When neutral Fe on the P site (FeP) in tetragonal Fe₅GaP (space group #123) (28-atom supercell, referenced to the pure elements) is calculated with OFR2 (remark: doubtful: it includes the strain energy of another functional's geometry), the ΔE_f is 2.60 eV.

We ran DFT (LDA) on In substituting for Sn (site 1 of 2) in Ta2Sn3Se10 (space group P-1) (1 in 6) and found that its electronic density of states near the Fermi level (within about 0.4 eV) is 0.318 states/eV per atom.

When Ca3AlO (space group Pm-3m) is calculated with BLYP+SOC, the electronic density of states near the Fermi level (within about 0.4 eV) is 0.596 states/eV per atom.

We ran AM05 on a neutral Au vacancy defect (VAu) in tetragonal YAuGa₆ (space group #123) (32 atoms per supercell) and found that its electronic density of states near the Fermi level (within about 0.4 eV) is 0.283 states/eV per atom.

When the rhombohedral AuCrTe₂ (112̄0) surface (space group #166) (thickness t = 9.9 Å) is calculated with PET-OMat-S (machine-learned potential), the surface formation energy is 0.40 J m⁻².

We ran PET-OMat-S (machine-learned potential) on rhombohedral Ti₃CrN₄ (space group #166) and found that its G_VRH is 141.6 GPa, its polycrystalline Young's modulus (Hill) is 357.2 GPa, its elastic constant C11 is 445.7 GPa, its elastic constant C12 is 155.0 GPa, its elastic constant C13 is 163.1 GPa and its elastic constant C33 is 396.5 GPa.

When monoclinic Ga₈Te₃Se₅ (space group #8) is calculated with r²SCAN+D3(BJ), the electron effective mass m* is 0.15 m0.

When hexagonal CrRh₂ (space group #189) is calculated with DFT-r2SCAN, the mean atomic volume is 13.0 Å^3/atom.

We ran DFT-r2SCAN on monoclinic Nb₅SiAs₂ (space group #15) and found that its a-axis length is 11.31 Å, its unit-cell parameter b is 10.08 Å and its unit cell dimension c is 5.124 Å.

We ran DFT-PBEsol on the tetragonal MgZn₂SSe₂ (100) surface (space group #119) (thickness t = 4.0 Å) and found that its E_vac − E_CBM is 3.43 eV.

When In substituting for Cu in delafossite CuAlO2 (space group R-3m) (1 in 7) is calculated with AM05 (remark: doubtful: it includes the strain energy of another functional's geometry), the substitution energy E_sub is 0.70 eV.

We ran DFT-r2SCAN on neutral In on the Cd site (InCd) in tetragonal CdIn₂Se₄ (space group #121) (28 atoms per supercell) and found that its average outward breathing displacement of the defect's nearest neighbours is -0.023 Å and its largest displacement of a host atom is 0.040 Å.

When Ca2OS (space group Pmmn) is calculated with DFT-r2SCAN, the formation energy per atom is -2.77 eV atom⁻¹.

When neutral Fe on the Pt site (FePt) in tetragonal Fe₂CoPt (space group #119) (36 atoms per supercell) is calculated with DFT-r2SCAN (remark: doubtful), the net μ_spin per cell is 76.54 μB.

When a (110) film of YbIr (about 12 Å thick, with Co for the outermost Ir) is calculated with DFT-PBEsol (remark: doubtful), the average nearest-neighbor distance is 2.631 Å, the thickness excluding van der Waals radii is 10.27 Å and the distance from a substituent to the closest unsubstituted atom of the slab is 2.532 Å.

When Br substituting for Zn (BrZn) (site 1 of 2) in beta-ZnP₂ (substitution level 1/16) is calculated with DFT-HSE06, the substitution energy E_sub is 3.51 eV.